Calculated properties

Compound	Space group	Case	Method	Remark	Result
B4Mn	#58	(010) surface, 13.3 Å film	HSE06	-	density of states within about 0.2 eV of the Fermi level 0.078 states/eV per atom; spin polarisation near the Fermi level 1.37 %; largest spin moment on one atom 2.170 μB
CdSnO3	Pnma	Ga substituting for Sn, 1 in 8	r²SCAN	-	net spin moment of the cell 0.998 μB; largest spin moment on one atom 0.126 μB
MoPt2-type Pt2W	-	Mg(W), 1 in 9	r2SCAN+D3(BJ)	-	density of states within about 0.4 eV of the Fermi level 0.485 states/eV per atom
S2Si	#14	Cr(Si), 1 in 12	MACE-MPA-0+D3(BJ) (machine-learned potential)	-	substitution energy 1.1 eV
Ni3C	P6322	(11-20) surface, 4.5 Å film	HSE06	-	calculated band gap 0.0 eV
GaH2K	#63	(001) surface, 4.5 Å film	r2SCAN-L	-	electron affinity 1.6 eV
Ag3In2La	#194	(10-10) surface, 4.1 Å film	r²SCAN	-	density of states within about 0.2 eV of the Fermi level 0.732 states/eV per atom
FeCr2Se4	C2/m	(010) surface, 7.2 Å film	HSE06	doubtful	calculated band gap 0.3 eV
Y4FeZn3	P4/mmm	-	r²SCAN	-	lattice constant a 3.555 Å; lattice constant c 14.13 Å
AgPd14Sc	#123	O(i)^0, 32-atom cell	r²SCAN	-	density of states within about 0.4 eV of the Fermi level 1.082 states/eV per atom
PuO2	Fm-3m	N substituting for O, 1 in 16	PBEsol	-	substitution energy 3.4 eV
Ag2AlCu2GaTi2	#115	-	PET-OMAD-S (machine-learned potential)	-	volume 15 Å³/atom
D022 Al3V	#139	-	sX-LDA	-	density of states within about 0.4 eV of the Fermi level 0.136 states/eV per atom
ilmenite O3SnZn	-	(10-11) surface, 4.4 Å film	vdW-DF-C09	doubtful: it includes the strain energy of another functional's geometry	surface energy 2.0 J/m2
VSe2	-	neutral Se vacancy in a sheet, 36-atom cell	r²SCAN	doubtful: the moment doesn't fit the electron count, so bands are partly filled on this k-mesh	net spin moment of the cell 9.864 μB; largest spin moment on one atom 1.038 μB
AlGaIn6O8Pt	#216	-	SevenNet-l3i5 (machine-learned potential)	-	bulk modulus 120 GPa
Al3Hf2Sc	#74	-	r²SCAN	-	density 7.117 g/cm³; mean distance to the nearest neighbour 2.949 Å; lattice constant a 4.256 Å; lattice constant b 8.305 Å; lattice constant c 12.75 Å; mean distance from Hf to its 12 nearest neighbours 2.978 Å
Cl5Cs2FIr	#107	-	SevenNet-0 (machine-learned potential)	-	volume 31 Å³/atom
ordered Ga0.5Al0.5Sb	#122	(110) surface, 17.4 Å film	r2SCAN+D4	-	electron affinity 4.0 eV
Hg2InSe	#12	-	PBEsol	-	volume 27 Å³/atom
As2GaK2Li	#64	Pb(Ga), 1 in 4	r2SCAN+rVV10	-	substitution energy 1.5 eV
half-Heusler CuMgSb	-	Ag(Mg), 25% Ag	PBEsol	-	density of states within about 0.4 eV of the Fermi level 0.222 states/eV per atom
Ni3RuSi3V	#24	-	PBEsol	-	formation energy -0.5 eV/atom
Cu2Rb2Te4Ti	#21	Sb(Te), 1 in 16	r2SCAN+rVV10	-	net spin moment of the cell 1 μB; largest spin moment on one atom 0.219 μB
PtRh5	#189	Rh(Pt)^0, 36-atom cell, Rh-rich	PET-OMat-S (machine-learned potential)	-	formation energy 0.2 eV
ordered Hg0.25Zn0.75S	#156	(11-20) surface, 7.7 Å film	HSE06	-	calculated smallest direct gap 2.882 eV
Ca3CoO6Sc	#167	Zn(Co), 1 in 4	r²SCAN	-	calculated widest gap near the Fermi level 2.268 eV; calculated gap between filled and empty levels 0.000 eV
CoS4Zr2	#8	(010) surface, 5.4 Å film	HSE12s	doubtful: this k-mesh is coarse for a metal	electron affinity 4.2 eV
Ca2Ag	I4/mmm	-	HSE06	-	density of states within about 0.2 eV of the Fermi level 0.730 states/eV per atom; mean Fermi velocity 5.398 10⁵ m/s
Br2CsIn	#15	(001) surface, 16.7 Å film	PBEsol	-	electron affinity 2.2 eV
Pb7S2Se3Te2	#2	Bi(Se) (site 1 of 2), 1 in 6	N12	doubtful: it includes the strain energy of another functional's geometry	substitution energy 2.0 eV
AgBaGe2Mg	#119	Zn(Ge), 1 in 18	PBEsol	-	substitution energy 0.7 eV